AlMe3 adsorbed on W(110), with half a layer of O in threefold hollows (2×1) (coverage 0.88 per nm², intact) was studied in r2SCAN+rVV10 (remark: at best metastable, as a reacted form is lower in r2SCAN+rVV10), where its shortest C-W bond length between adsorbate and surface equals 2.30 Å, its shortest H-W bond length between adsorbate and surface equals 2.22 Å, its shortest Al-O bond length between adsorbate and surface equals 1.85 Å, its largest change in Al-C bond length on adsorption equals 0.250 Å and its largest change in C-H bond length on adsorption equals 0.026 Å.